Crystal & System & Method & Remark & Result \\
\hline
(0001) face of bare cobalt & ordered monolayer of the phosphonic acid C8H19O3P (R-PO(OH)2 → RPO3H* + ½ H2, R = octyl), 1-molecule cell, 3.17 molecules/nm² & r2SCAN+rVV10 on rev-vdW-DF2 geometries & this kind of calculation missed its lab check; such changes were mostly too negative & work function difference (coated minus uncoated) -1.15 eV \\
InGaZnO$_{4}$ in the amorphous state & O atom (bonded to 1 In, 1 Ga and 2 Zn; 2.64 Å from the defect) at interstitial H (charge -1; as a hydroxyl; nearest metals Ga at 2.3 Å, Ga at 2.4 Å, Zn at 2.4 Å, In at 2.6 Å and Zn at 2.7 Å) & DFT-r2SCAN & such values missed their lab check; a learned potential made the glass; it may ionize in a larger cell; metals trap two of the electrons, and in HSE06 such forms are almost never as stable as charge +1; includes a lasting rearrangement of the glass & electric quadrupole coupling constant C_Q of the O-17 nucleus 3.14 MHz; quadrupole asymmetry parameter η 0.70 \\